Simulation summary

Pt2HfMgSb2 [No. 115] by G0W0@HSE06 with spin-orbit coupling => E_inv (G0W0, negative for inverted bands) 0.29 eV, energy margin of the topological classification (G0W0) 0.29 eV
CuCdO2 [I41/amd] by r2SCAN+U => largest site-resolved magnetic moment 0.65 μB, saturation magnetic polarisation Js 0.00 T, energy of the lowest non-ferromagnetic order relative to the ferromagnetic state -20.3 meV per magnetic atom
Rh3MgCu4O8 [No. 166], double counting: following, bands: pbesol, kelvin: 600 by PBEsol+DMFT at 600 K => percentage of magnetic-ion-derived states at the poorer edge of the DMFT gap Eg, reported as 0 if Eg is zero or set by a wide band 0.00 %
MgV2O10P2 [No. 12] by r2SCAN+U => calculated direct gap Eg^dir 2.18 eV